First-principles data

Crystal & System & Theory & Remark & Intensity-weighted harmonic frequency ΣI_iω_i/ΣI_i [cm⁻¹] \\
\hline
amorphous SiO$_2$ surface with 4.1 OH groups per nm² & band of the antisymmetric deformation of CH3 bonded to N (mixed with the antisymmetric deformation of CH3 bonded to C; scissor of CH2 bonded to C and N; 5 modes per cell) at the reacting site before the step O-H* + (O)2Hf(NEtMe)2* → (O)3Hf(NEtMe)* + HNEtMe (earlier: Hf(NEtMe)4 binds at O-H and loses NEtMe as HNEtMe, then the grafted group loses NEtMe as HNEtMe to another O-H), 1.5 nm² cell & rev-vdW-DF2 & such values missed their lab check in r2SCAN+rVV10; one small patch, and a learned potential made the glass & 1440 \\